DFT results

Q: What does DFT (r2SCAN) give for Zn6Ga5Al [No. 12]?
A: The average Bader volume per Zn atom is 15.6 Å^3, the average Bader volume per Ga atom is 17.1 Å^3 and the average Bader volume per Al atom is 12.6 Å^3.

Task: estimate the r2SCAN+rVV10 result for C18H28CoN14O2S2 [No. 2].
Answer: average Bader volume per Co atom 9.1 Å^3, average Bader volume per C atom 8.8 Å^3, average Bader volume per O atom 21.6 Å^3, average Bader volume per N atom 13.1 Å^3, average Bader volume per H atom 5.7 Å^3 and average Bader volume per S atom 33.0 Å^3

Task: estimate the DFT (r2SCAN) result for plutonium monoselenide [No. 166].
Answer: average Bader volume per Pu atom 22.3 Å^3 and average Bader volume per Se atom 28.7 Å^3

Task: estimate the r2SCAN+rVV10 result for C4H4AgF4N2NbO [No. 64].
Answer: average Bader volume per Ag atom 19.9 Å^3, average Bader volume per Nb atom 8.8 Å^3, average Bader volume per C atom 10.6 Å^3, average Bader volume per O atom 14.8 Å^3, average Bader volume per N atom 14.1 Å^3 and average Bader volume per H atom 5.3 Å^3